compound; space group; system; functional; volume [Å³/atom]
HfZr3O8; I-42m; -; SevenNet-0+D3(BJ) (machine-learned potential); 11.4
O9Pb3Ti2Zr; Pmm2, #25; under biaxial strain of -1% in the (100) plane; PET-MAD-S 1.6 (machine-learned potential); 13.3
AlBiPd6; P4/mmm, #123; -; PET-MAD-S 1.6 (machine-learned potential); 15.9
Ni2NF; R3m; -; PBEsol; 11.0